Simulation summary

1. monoclinic HfO2, hydrogen–aluminum complex (H_i–Al_Hf), charge -1, spin 1/2, about C1 symmetry: DD-PBE0 on HSE06 geometries (remark: this charge is never the stable one) net spin magnetization summed over all Al sites 0.00 electrons, net spin magnetization summed over all H sites 0.01 electrons, net spin magnetization summed over all Hf sites 0.64 electrons, net spin magnetization summed over all O sites 0.36 electrons
2. interstitial H in amorphous In-Ga-Zn oxide (In:Ga:Zn = 2:1:1): DD-PBE0 (remark: a learned potential made the glass; not checked against measurements; some of its traps are shallow in r2SCAN, and may ionise in a larger cell) s.d. over sites of ΔE(hydride → OH next to two trapped electrons) for q = -1 0.43 eV
3. a-InGaZnO4 at a low density of 5.53 g/cm³, Ga atom (bonded to 4 O; 3.60 Å from the defect) at an O vacancy holding one H (charge +1; as H on metal; the missing O was bonded to 1 In, 1 Ga and 2 Zn; nearest metals Ga at 1.9 Å, Zn at 2.0 Å, In at 2.3 Å, Zn at 2.6 Å and Ga at 3.5 Å): r²SCAN (remark: not checked against measurements; a learned potential made the glass; without the cell's charged background, about 0.2 eV higher per unit of positive charge; with the core hole its sign may differ) initial-state Ga 1s core-level shift (CLS) from the mean Ga binding energy in the defect-free film 0.07 eV, ΔE_B(Ga 1s, initial state) with respect to the same site in the defect-free cell 0.10 eV
4. amorphous In-Ga-Zn oxide (In:Ga:Zn = 2:2:1), O atom (bonded to 2 In and 1 Ga; 1.87 Å from the defect) at interstitial H (charge -1; as a hydroxyl; nearest metals Ga at 2.6 Å, In at 2.6 Å, Ga at 2.6 Å, In at 2.7 Å and Ga at 3.1 Å): LAK on r2SCAN geometries (remark: such values missed their lab check; a learned potential made the glass; it may ionize in a larger cell; metals trap two of the electrons, and in HSE06 such forms are almost never as stable as charge +1) ¹⁷O quadrupolar coupling constant C_Q 3.48 MHz
5. (100)-oriented ZrSi2 surface (Cmcm), axes: 3.7 × 14.8 × 3.7 Å: optB88-vdW//rev-vdW-DF2 (remark: not checked against measurements) surface formation energy 2.0 J m-2
6. p(2×1)-O/Mo(110) (0.5 ML, threefold hollow), surface Mo atom (bonded to 2 O and 10 Mo, and to N of the adsorbate; 1.0 Å below the adsorbate-free surface's top heavy atom) beside reacted ZrCp(NMe2)3 (split into C9H17N2Zr (on Mo and O) and C2H6N (on Mo)), coverage 0.89 per nm²: r2SCAN ΔSCF on r2SCAN+rVV10 geometries (remark: its lab check passed, but had no case like this; other products may be lower) binding energy of the Mo 3d5/2 photoemission line (zero at the Fermi level, calibrated using one measured line) 228.39 eV, Mo 3d5/2 core-level shift with respect to the substrate line 0.50 eV, Mo 3d5/2 initial-state shift vs. the substrate line 0.56 eV, Mo 3d5/2 XPS shift due to final-state effects, measured from the substrate's own peak -0.06 eV
7. reaction Si3H8* → SiH3SiH2* + SiH3* on Si-terminated C54-TiSi2(111) precovered with 10.3 Cl per nm², 1.36 nm² cell: rev-vdW-DF2 (remark: this method missed its lab check on clean surfaces' barriers; the layer has a lower arrangement that the search missed; the saddle has no imaginary mode on a rigid slab; the surface itself rearranges; counts from the reactant's rearranged layer; the top may be too high, as its layer is in a higher form than the reactant's; may include a further rebuilding of the surface) E_a,app (from the gas-phase reactant) 1.87 eV
8. (001) face of silicon (2×1 structure, rest of the surface covered with H), band of the umbrella of CH3 bonded to Si (one mode per cell) at the reacting site after the step SiH3CH3(g) → SiH2CH3* + H* (at the two atoms of one dimer (bare Ge and bare Ge)), 2.4 nm² cell: r2SCAN+rVV10 (remark: the product may have lower forms) harmonic vibrational frequency 1261 cm-1, harmonic frequency of the deuterated isotopologue (D replacing H) 990 cm-1
9. (1,5-cyclooctadiene)(ethylcyclopentadienyl)iridium adsorbed on α-cristobalite SiO2(101) with 4.9 single silanols per nm², coverage 0.61 per nm², intact: r2SCAN+rVV10 net QTAIM charge of the adsorbate 0.08 e, vacuum level shift upon adsorption -0.55 eV
10. Cu (Fm-3m), gallium on the copper sublattice at the γ_us configuration for (110) slip by 1/2[1-10]: PBEsol on r2SCAN geometries (remark: not checked against measurements) E_seg at the site nearest the fault plane, negative for binding -0.120 eV
11. RuO2 adsorbed on Ru(0001) already carrying 7.9 CO adsorbates per square nanometre, 1.02 nm² cell: optB88-vdW//rev-vdW-DF2 (remark: the same calculation in rev-vdW-DF2 missed its lab check on clean surfaces) energy of adsorption (negative = exothermic) -4.35 eV, adsorption energy penalty vs. the clean surface (positive = weaker binding) 0.60 eV
12. fluorite CeO2, interstitial zinc, with the pure elements as reservoirs: r2SCAN with HSE06 band edges (remark: a lower state may be missing; not checked against measurements) defect formation enthalpy with the Fermi energy at midgap 0.54 eV, favored charge state for the Fermi level at the gap center 2 e